{"compound": "Ge_i near the HfO₂/SiO₂/Si₀.₇₅Ge₀.₂₅(001) interface (Si₀.₇₅Ge₀.₂₅ strained to Si)", "system": "1.4 Å into the amorphous SiO2 from interface 4, the lower (001) face of Si0.75Ge0.25 against SiO2, bonded to 3 O at charge +2, bonded to 1 H + 1 O + 2 Si at charge 0, Fermi level at the VBM of Si0.75Ge0.25, against Ge", "method": "r2SCAN", "remark": "one site in one model; the defect moves or rebonds away from this site; not converged with the cell's size; not checked against measurements", "defect formation energy E_f for q = 0 [eV]": 0.54}
{"compound": "NH_ads on iridium (100)", "method": "r²SCAN+rVV10//rev-vdW-DF2", "remark": "the same calculation in rev-vdW-DF2 missed its lab check", "formation energy w.r.t. NH₃(g) + H₂(g) [eV]": -0.33}
{"compound": "adsorbed Al(CH3CH(CH2)CH3)3Cl on the Al–Ru-terminated (110) surface of RuAl", "method": "optB88-vdW//rev-vdW-DF2", "remark": "the same calculation in rev-vdW-DF2 missed its lab check", "formation energy w.r.t. Al(s) + CH₄(g) + HCl(g) + H₂(g) [eV]": 4.19}
{"compound": "interstitial H near the interface of Al2O3 on Si(001)", "system": "1.0 Å into the amorphous Al2O3 from interface 2, the lower (001) face of Si against Al2O3, bonded to 1 O at charge +1, bonded to 1 Si at charge -1, Fermi level at the VBM of Si, against H2 molecules", "method": "HSE06", "remark": "one site in one model; not checked against measurements", "defect formation energy E_f for q = +1 [eV]": -0.59}
{"compound": "Me-amd adsorbed on Si-terminated NiSi2(111) precovered with 5.2 CH3 per nm²", "system": "1.15 nm² cell, Me-amd: N,N'-dimethylacetamidinate", "method": "rev-vdW-DF2", "remark": "this method missed its lab check on clean surfaces", "ΔE_form with CH₄, NH₃ and H₂ gases as the energy reference [eV]": 3.45, "adsorption energy relative to that on the clean surface (positive = destabilized) [eV]": 0.41}
{"compound": "CH₂CH₂OH on O-precovered Ru(0001) (9.8 O/nm²)", "system": "1.02 nm² cell", "method": "rev-vdW-DF2", "remark": "this method missed its lab check on clean surfaces", "ΔE_form with CH₄, H₂O and H₂ gases as the energy reference [eV]": 1.34, "adsorption energy relative to that on the clean surface (positive = destabilized) [eV]": 0.15}
{"compound": "N_O defect near the interface between amorphous Al₂O₃ and the amorphous InGaZnO₄ beneath it", "system": "6.6 Å into the amorphous InGaZnO4 from interface 2, at a site bonded to 2 Ga + 1 In + 1 Zn, Fermi level at the VBM of amorphous InGaZnO4, against N2 molecules and O2 molecules", "method": "r2SCAN", "remark": "one site in one model; not checked against measurements", "defect formation energy E_f for q = 0 [eV]": 4.75}
{"compound": "CCC adsorbate on Al/Cu-terminated η2-CuAl(001) slab (axes b < c < a)", "method": "rev-vdW-DF2", "remark": "this method missed its lab check", "formation energy w.r.t. CH₄(g) + H₂(g) [eV]": 6.53}
{"compound": "C vacancy near the SiO₂/4H-SiC interface, with SiO₂ on both polar faces", "system": "3.1 Å into the 4H-SiC from interface 2, the C face, (000-1), of 4H-SiC against SiO2, at a site bonded to 4 Si, Fermi level at the VBM of 4H-SiC, against graphite", "method": "HISS", "remark": "one site in one model; involves a charge that breaks a bond of the interface's own; not checked against measurements", "defect formation energy E_f for q = -1 [eV]": 7.84, "defect formation energy E_f for q = -2 [eV]": 11.09}
{"compound": "SiH2I adsorbed on Si-terminated tetragonal WSi2(112) precovered with 4.0 N(CH3)2 per nm²", "system": "1.24 nm² cell", "method": "optB88-vdW//rev-vdW-DF2", "remark": "the same calculation in rev-vdW-DF2 missed its lab check on clean surfaces", "ΔE_form with SiH₄, HI and H₂ gases as the energy reference [eV]": -1.32}
{"compound": "CH₂OH on F-precovered Rh(111) (11.9 F/nm²)", "system": "1.01 nm² cell", "method": "rev-vdW-DF2", "remark": "this method missed its lab check on clean surfaces; includes a transfer of charge that depends on the cell, and is probably overstated", "ΔE_form with CH₄, H₂O and H₂ gases as the energy reference [eV]": -0.05}
{"compound": "NH₂ on Al/Ni-terminated NiAl(110) with 6.4 preadsorbed NH per nm²", "system": "0.94 nm² cell", "method": "rev-vdW-DF2", "remark": "this method missed its lab check on clean surfaces", "formation energy w.r.t. NH₃(g) + H₂(g) [eV]": -0.45, "adsorption energy relative to that on the clean surface (positive = destabilized) [eV]": 0.00}
{"compound": "interstitial H near the Si(111)/Si₃N₄ interface", "system": "1.3 Å into the amorphous Si3N4 from interface 2, bonded to 1 N at charge +1, bonded to 1 N at charge -1, Fermi level at the VBM of Si, against H2 molecules", "method": "r2SCAN", "remark": "one site in one model; its rebonding leaves an atom further out short of a bond; the H stays a proton, with its electrons on the stack's own atoms; not checked against measurements", "defect formation energy E_f for q = 0 [eV]": 0.60}
{"compound": "substitutional N on the O site near the interface of SiO₂ on the polar faces of Al₀.₂₅Ga₀.₇₅N", "system": "2.5 Å into the amorphous SiO2 from interface 2, the N face, (000-1), of Al0.25Ga0.75N against SiO2, at a site bonded to 2 Si, Fermi level at the VBM of Al0.25Ga0.75N, against N2 molecules and O2 molecules", "method": "HSE06", "remark": "one site in one model; not checked against measurements", "defect formation energy E_f for q = +1 [eV]": 3.65, "defect formation energy E_f for q = 0 [eV]": 5.03, "defect formation energy E_f for q = -1 [eV]": 7.40}
{"compound": "O interstitial near the Al₂SiO₅/GaN(0001) interface", "system": "0.0 Å into the amorphous Al2SiO5 from interface 2, the N face, (000-1), of GaN against Al2SiO5, bonded to 1 Al + 3 Ga at charge +2, bonded to 1 Ga + 2 Si at charge -2, Fermi level at the VBM of GaN, against O2 molecules", "method": "HISS", "remark": "one site in one model; includes a wider rearrangement of the stack; the defect moves or rebonds away from this site; its depth differs with its charge; not checked against measurements", "defect formation energy E_f for q = +2 [eV]": -4.05}
{"compound": "an interstitial O2 molecule in amorphous In-Zn oxide (In:Zn = 1:1)", "system": "at a site beside a void where it rests at charge 0 as a triplet O2 molecule, with O bonded to Zn at 2.30 Å, In at 2.46 Å, and O bonded to Zn at 2.47 Å, Fermi level at the conduction band minimum, against O2 gas", "method": "DD-PBE0", "remark": "a learned potential made the glass; not checked against measurements, and a related check on crystals missed; without dispersion; one site in one model", "E^f (q = -1) [eV]": 1.05}